DFT results

HSE06 run on Si2CN4 (Aea2), Ca on C's site (remark: this charge state isn't settled) finished: Ca–N nearest-neighbour bond length for charge -1 = 2.22 angstrom, Ca displacement from the ideal lattice site, charge state -1 = 1.89 angstrom, Ca–N nearest-neighbour bond length for charge -2 = 2.06 angstrom, Ca displacement from the ideal lattice site, charge state -2 = 1.76 angstrom